Computed values

Task: estimate the detailed balance with unit sticking on optB88-vdW//rev-vdW-DF2 result for SiBr<sub>2</sub>Cl<sub>2</sub> adspecies on the Si termination of C54 TiSi<sub>2</sub>(111) (remark: the same calculation in rev-vdW-DF2 missed its lab check on binding energies).
Answer: log10 of the desorption rate constant in s⁻¹ (200 °C) 11.6, log10 of the desorption rate constant in s⁻¹ (300 °C) 12.5 and log10 of the desorption rate constant in s⁻¹ (400 °C) 13.0

Task: estimate the detailed balance with unit sticking on r2SCAN+rVV10//rev-vdW-DF2 result for C2H2 adsorbed on Si-terminated Mo3Si(110) (remark: the same calculation in rev-vdW-DF2 missed its lab check on binding energies).
Answer: log10 of the desorption rate constant in s⁻¹ (200 °C) -8.1, log10 of the desorption rate constant in s⁻¹ (300 °C) -3.8 and log10 of the desorption rate constant in s⁻¹ (400 °C) -0.7

Task: estimate the detailed balance with unit sticking on r2SCAN+rVV10//rev-vdW-DF2 result for CH<sub>3</sub>F bound to the silicon-terminated (10-11) face of hexagonal-phase MoSi<sub>2</sub> (remark: the same calculation in rev-vdW-DF2 missed its lab check on binding energies).
Answer: log10 of the desorption rate constant in s⁻¹ (200 °C) 11.8, log10 of the desorption rate constant in s⁻¹ (300 °C) 12.1 and log10 of the desorption rate constant in s⁻¹ (400 °C) 12.2

Q: What does detailed balance with unit sticking on RPBE//rev-vdW-DF2 give for Al(CH<sub>3</sub>CH(CH<sub>2</sub>)CH<sub>3</sub>)I2 adsorbed on Al/Sc-terminated Al<sub>3</sub>Sc(111) (remark: the same calculation in rev-vdW-DF2 missed its lab check on binding energies; some starts fell apart, so it may be short-lived)?
A: The log10 of the desorption rate constant in s⁻¹ (200 °C) is 8.4, the log10 of the desorption rate constant in s⁻¹ (300 °C) is 10.1 and the log10 of the desorption rate constant in s⁻¹ (400 °C) is 11.2.

Q: What does detailed balance with unit sticking on optB88-vdW//rev-vdW-DF2 give for SiH3OC(CF3)(CHC(CF3)(O)) adsorbed on Cu(111) (remark: the same calculation in rev-vdW-DF2 missed its lab check on binding energies)?
A: The log10 of the desorption rate constant in s⁻¹ (200 °C) is 8.7, the log10 of the desorption rate constant in s⁻¹ (300 °C) is 10.5 and the log10 of the desorption rate constant in s⁻¹ (400 °C) is 11.6.

Task: estimate the detailed balance with unit sticking on r2SCAN+rVV10//rev-vdW-DF2 result for NiCp(NO) adsorbed on Ni/Si-terminated NiSi(111) (remark: the same calculation in rev-vdW-DF2 missed its lab check on binding energies).
Answer: log10 of the desorption rate constant in s⁻¹ (200 °C) -16.7, log10 of the desorption rate constant in s⁻¹ (300 °C) -10.8 and log10 of the desorption rate constant in s⁻¹ (400 °C) -6.6

Q: What does detailed balance with unit sticking on rev-vdW-DF2 give for adsorbed Si<sub>2</sub>H<sub>6</sub> on Si-terminated CoSi<sub>2</sub>(111) (remark: this method missed its lab check on binding energies; an adsorbed state has a lower form, perhaps behind a barrier)?
A: The log10 of the desorption rate constant in s⁻¹ (200 °C) is 11.9, the log10 of the desorption rate constant in s⁻¹ (300 °C) is 12.3 and the log10 of the desorption rate constant in s⁻¹ (400 °C) is 12.6.

Task: estimate the detailed balance with unit sticking on optB88-vdW//rev-vdW-DF2 result for cyclo[CH(CH(CH3)2)CH2CH2CH(CH3)CH2CH2] adsorbed on Ru(0001) (remark: the same calculation in rev-vdW-DF2 missed its lab check on binding energies).
Answer: log10 of the desorption rate constant in s⁻¹ (200 °C) 3.6, log10 of the desorption rate constant in s⁻¹ (300 °C) 6.0 and log10 of the desorption rate constant in s⁻¹ (400 °C) 7.6

Q: What does detailed balance with unit sticking on rev-vdW-DF2 give for RhF<sub>3</sub>_ads on rhodium (111) (remark: this method missed its lab check on binding energies; some starts fell apart, so it may be short-lived)?
A: The log10 of the desorption rate constant in s⁻¹ (200 °C) is -20.9, the log10 of the desorption rate constant in s⁻¹ (300 °C) is -14.2 and the log10 of the desorption rate constant in s⁻¹ (400 °C) is -9.6.

Q: What does detailed balance with unit sticking on RPBE//rev-vdW-DF2 give for Zn_ad on Mo(110) (remark: the same calculation in rev-vdW-DF2 missed its lab check on binding energies)?
A: The log10 of the desorption rate constant in s⁻¹ (200 °C) is 2.3, the log10 of the desorption rate constant in s⁻¹ (300 °C) is 4.3 and the log10 of the desorption rate constant in s⁻¹ (400 °C) is 5.7.

Task: estimate the detailed balance with unit sticking on rev-vdW-DF2 result for Al(CH<sub>3</sub>)<sub>3</sub>(ads) on NiAl(110) with Al/Ni termination (remark: this method missed its lab check on binding energies).
Answer: log10 of the desorption rate constant in s⁻¹ (200 °C) 8.6, log10 of the desorption rate constant in s⁻¹ (300 °C) 10.2 and log10 of the desorption rate constant in s⁻¹ (400 °C) 11.2

Q: What does detailed balance with unit sticking on optB88-vdW//rev-vdW-DF2 give for adsorbed CH<sub>2</sub>CHCCH on β-phase Mo<sub>2</sub>N(001) with a mixed Mo–N termination (remark: the same calculation in rev-vdW-DF2 missed its lab check on binding energies; the program warned about an electronic state)?
A: The log10 of the desorption rate constant in s⁻¹ (200 °C) is -18.0, the log10 of the desorption rate constant in s⁻¹ (300 °C) is -11.6 and the log10 of the desorption rate constant in s⁻¹ (400 °C) is -7.0.